MnOF [Pnma, #62], -1.5% biaxial strain in the (100) plane; rev-vdW-DF2; lattice constant a 11.51 Å; unit-cell parameter b 3.663 Å; c-axis lattice parameter 3.188 Å; density 4.445 g/cm3; mean nearest-neighbour distance 1.894 Å; shortest Mn nearest-neighbour distance 1.894 Å
MgAg6 [I4/mmm, #139], +0.5% uniaxial strain along [100]; vdW-DF-cx; electronic DOS in a window of about ±0.2 eV centered on the Fermi energy 0.281 states/eV per atom; E(ε) − E(0) 0.046 meV per atom; stress along the uniaxial loading direction (positive for tension) 0.168 GPa
Zr3Nb2O10 [C2/m, #12]; DFT-PBE (remark: doubtful: the average over energy may be far from the value at the Fermi level itself, and can even change the other way); electronic DOS in a window of about ±0.4 eV centered on the Fermi energy 0.478 states/eV per atom
InS, sheet, +3.2% uniaxial strain in its plane, at right angles to a shortest lattice vector; HSE06+D3(BJ)-ATM; calculated E_g (direct) 2.693 eV